compound  symmetry  system  method  remark  effective activation energy at 300 °C of diffusion by the W antisite-vacancy pair, formation plus migration (along c) [eV]
Al5W  No. 182  off-stoichiometric, +0.2 at.% Al  PBEsol + dilute-defect thermodynamics  the same calculation in r2SCAN missed its lab check on diffusion in compounds; a lower path may exist  6.68